Computed values

When one triplet O2 molecule in amorphous Si40C44H60 (SiC:H, [H] = 42 at.%) (at one cell's bottleneck, centred 1.3 Å from the nearest atom of the undisturbed glass, closest contact O to H 2.06 Å) is calculated with rev-vdW-DF2 on r2SCAN+rVV10 geometries (remark: not checked against measurements; the glass is a bond-switching model; the search can miss sites where the gas takes an electron or reacts), the barrier to permeation (highest point of the easiest path through the glass, relative to the free gas) is 0.87 eV and the barrier to diffusion (highest point of the easiest path through the glass, relative to the lowest site) is 1.09 eV.
We ran scalar-relativistic ωB97M-V on a neutral La atom interacting with a neutral W atom in vacuum (lowest electronic state found, head-on collision, by centre-of-mass energy) (remark: not checked against measurements) and found that its distance of closest approach (at 1000 eV) is 0.758 Å and its distance of closest approach (at 3000 eV) is 0.560 Å.
We ran HSE06 on r2SCAN geometries on an O atom (bonded to 2 In and 1 Zn; 3.27 Å from the defect) at interstitial H (charge +1; as a hydroxyl; nearest metals Ga at 2.4 Å, In at 2.7 Å, Zn at 2.9 Å, In at 2.9 Å and Zn at 3.2 Å) in amorphous InGaZnO4 of low density (4.75 g/cm³) (remark: such values missed their lab check; a learned potential made the glass; the sign means little, as η is near 1) and found that its quadrupole coupling C_Q of ¹⁷O is -5.30 MHz.
We ran LAK on r2SCAN geometries on a Ga atom (bonded to 6 O; to 5 O without the defect; 3.80 Å from the defect) at an O vacancy (charge 0; the missing O was bonded to 3 Ga; nearest metals Ga at 1.7 Å, Ga at 1.9 Å, Ga at 3.1 Å, Ga at 3.2 Å and Ga at 3.7 Å) in amorphous Ga2O3 (a-Ga2O3) (remark: such values missed their lab check; a learned potential made the glass; includes a lasting rearrangement of the glass) and found that its quadrupole coupling C_Q of ⁷¹Ga is 13.4 MHz.
When the gas-phase dissociation WF5(NCO) → WF5 + NCO is calculated with PBE0-D3(BJ)//ωB97X-D3(BJ) (remark: not checked against measurements), the bond dissociation energy at 0 K is 3.78 eV.
We ran r2SCAN with semicore states on an In atom (bonded to 6 O at 2.03 to 2.38 Å) in amorphous In-Ga-Zn oxide (In:Ga:Zn = 3:2:1) (defect-free, quenched sample 2) (remark: such values missed their lab check, which had only other elements; a learned potential made the glass; the sign means little, as η is near 1) and found that its quadrupole coupling C_Q of ¹¹⁵In is -282 MHz.
We ran scalar-relativistic MP2 on a neutral Zr atom interacting with a neutral Ru atom in vacuum (lowest electronic state found, relative to the separate atoms) (remark: not checked against measurements; less sure, as one determinant describes the pair poorly; far from CCSD(T), as second order isn't enough) and found that its interaction energy (1.4 Å apart) is 14.09 eV, its interaction energy (1.5 Å apart) is 3.592 eV and its interaction energy (1.6 Å apart) is -2.746 eV.
When an In atom (bonded to 6 O at 2.13 to 2.30 Å) in amorphous mixed oxide of indium, gallium and zinc in the atomic proportions 4:2:3 (defect-free, quenched sample 4) is calculated with DFT (r2SCAN) (remark: such values missed their lab check, which had only other elements; a learned potential made the glass), the quadrupole coupling C_Q of ¹¹⁵In is -187 MHz and the field-gradient asymmetry η is 0.27.
We ran ωB97M-V without VV10//ωB97X-D3(BJ) on gaseous P(NH2)3 (name: triaminophosphine) and found that its dipole moment is 1.30 D.
When arsenic on the nitrogen sublattice at a threading screw dislocation with b = [0001] in GaN (gallium(III) nitride) (P6_3mc) (Burgers vector [0001], line along [0001], lowest core structure found, one defect per 10.4 Å of line) is calculated with DFT (r2SCAN) (remark: not checked against measurements), the transition level above the bulk valence band (+2/+1, at the core) is 1.08 eV, the transition level above the bulk valence band (+1/0, at the core) is 1.42 eV and the transition level above the bulk valence band (+1/0, in the bulk) is 0.07 eV.
We ran rev-vdW-DF2 on the NiSi(111) slab with one Sb atom substituted at the Si site 0.3 Å below its Ni/Si-terminated surface (axes b < a < c) and found that its height of Sb above the clean surface's top atoms is 0.29 Å, its displacement of Sb from the lattice site is 0.59 Å, its distance from Sb to the nearest Ni is 2.50 Å, its distance from Sb to the nearest Si is 2.74 Å, its Bader charge of Sb is 0.20 e and its largest displacement of a host atom is 0.14 Å.
When the reaction Ta(CH3O)(NH)* → Ta(CH3O)* + NH* on N-terminated ε-TaN(10-11) is calculated with r2SCAN+rVV10//rev-vdW-DF2 (remark: the same calculation in rev-vdW-DF2 missed its lab check; the saddle has no imaginary mode on a rigid slab), the activation barrier from the adsorbed reactant is 0.84 eV.
We ran r2SCAN on HSE06 geometries on an O_N center in β-silicon nitride (P6_3/m) (charge -2, spin 1/2, on the N site with 3 Si at a mean 1.74 Å, about C1 symmetry, nucleus: Si with 4 N at 1.71 to 1.74 Å, 5.1 Å from the atom with the most spin) (remark: this charge is never the stable one) and found that its net spin on the atom (in its Voronoi cell) is 0.007 electrons.
We ran ωB97M-V/SMD//B3LYP-D4 with 12 explicit outer waters and a learned potential's vibrations on the aqueous conversion of [MoO2(HPO4)(OH)(H2O)2]⁻ (octahedral, singlet, ligand bound by 1 phosphoryl O, protonated at phosphoryl O) to [MoO2(HPO4)(OH)(H2O)]⁻ (octahedral, singlet, ligand bound by 2 phosphoryl O, protonated at phosphoryl O) (balanced by liquid water; ligand, in any protonation state: phosphate) (remark: not checked against measurements; unsure by about 10 kJ/mol) and found that its standard Gibbs energy change at 25 °C is 14.0 kJ/mol.
We ran hybrid DFT (HSE06) on a Zn_Ga center in zinc-blende gallium(III) phosphide (F-43m) and found that its distance from the Zn atom to its nearest neighbour, P (charge -1) is 2.35 Å and its displacement of the Zn atom from the lattice site (charge -1) is 0.00 Å.
We ran hybrid DFT (HSE06) on a Ta_Mo center in 2H-molybdenum ditelluride (with the pure elements as reservoirs) (remark: a hybrid suits this metal reservoir poorly; not checked against measurements) and found that its formation energy with Fermi level in mid gap is -0.70 eV, its most stable charge with Fermi level in mid gap is -1 e, its formation energy with Fermi level at valence band top (charge 0) is -0.29 eV and its formation energy with Fermi level at valence band top (charge -1) is -0.10 eV.